Computed values

Q: What does DFT-r2SCAN give for O segregated to the coincidence interface between W(001) and TiN(001) (most stable interstitial site, one solute atom per 0.80 nm², matched at 8:9 surface cells, rotated by 45°, TiN strained by -0.2% and -0.2%) (remark: not checked against measurements; an idealized interface, with no sites tried inside the TiN)?
A: The solute binding energy relative to an interstitial site in bulk W, negative if bound is -3.96 eV.

Task: estimate the DFT-r2SCAN result for bcc W Σ3 (111)[1-10] symmetric tilt grain boundary containing N solute (most stable interstitial site, solute coverage of 1 atom per 0.70 nm²) (remark: this method missed its lab check).
Answer: solute binding energy relative to an interstitial site in bulk W, negative if bound -3.28 eV